Computed values

Within PBE, tetragonal LiZr2In3 (P4/mmm) is found to have a cell volume per atom of 20.9 Å^3/atom.
Within rev-vdW-DF2, trigonal Li4H3 (P-3m1) is found to have a cell volume per atom of 9.6 Å^3/atom.
tetragonal Be(N3)2 (beryllium azide) (P-4m2) was studied in r²SCAN+rVV10, where its cell volume per atom equals 11.6 Å^3/atom.
Within HSE06, tetragonal MgAl2GeAs4 (I-4) is found to have a calculated direct band gap of 1.44 eV.
Within r²SCAN+rVV10, from the optical spectrum, rhombohedral K4H2Cl (R-3m) is found to have a plasma frequency of the conduction electrons of 1.81 eV.
Within HSE06, trigonal Sc2CF2 (P-3m1) is found to have a calculated energy gap of 1.85 eV.
trigonal Bi2Sb4Te3 (P-3m1) (non-spin-polarized) was studied in r²SCAN, where its heat of formation equals -0.14 eV per atom.
tetragonal Mn3CuAu (P4/nmm) was studied in r²SCAN, where its majority-minus-minority spin polarisation of the current equals 0.0 %, its lowest intraband plasma frequency over all polarization directions equals 1.28 eV, its free-carrier plasma frequency along the direction where it is highest equals 5.07 eV, its ρλ equals 17.1 10⁻¹⁶ Ω m², its ρ × λ (best axis) equals 11.8 10⁻¹⁶ Ω m² and its ρ0λ along the worst transport axis equals 165.2 10⁻¹⁶ Ω m².
Within Boltzmann equation in r²SCAN, alpha-PbO2-type stannic oxide is found to have a κl,avg (300 K, phonon BTE, r2SCAN) of 27.57 W/m·K. As measured, SnO2 (P42/mnm) has a thermal conductivity of 30.4 W/(m K) (328 K).
tetragonal NaHoIn6 (P4/mmm) was studied in PBEsol, quasi-harmonic to first order, where its orientationally averaged linear TEC α at room temperature (GGA-PBEsol) equals 25.4 10⁻⁶/K, its average Grüneisen parameter at room temperature (PBEsol) equals 2.03 and its PBEsol temperature derivative of pressure at constant volume at room temperature equals 3.45 MPa/K.
Within HSE06, trigonal Tl3In2F7 (P312) is found to have a calculated direct band gap of 3.07 eV.
Cs2MnCrBr6 (I4/mmm) was studied in r²SCAN+U+rVV10, where its calculated energy gap equals 0.62 eV.